Simulation summary

Formula  Symmetry  Case  Theory  σ_true (tension, ε = 1%) [GPa]  σ_true (tension, ε = 2.5%) [GPa]  σ_true (tension, ε = 5%) [GPa]  σ_true (tension, ε = 7.5%) [GPa]  σ_true (tension, ε = 10%) [GPa]  σ_true (tension, ε = 12.5%) [GPa]
Ru  P63/mmc  ordered substitutional alloy with Y occupying 1/16 of the Ru sites, neutral Ru15Y cell of symmetry P-6m2, in tension along [0001], other stresses relaxed  RPBE  3.81  9.05  16.4  21.4  24.2  25.2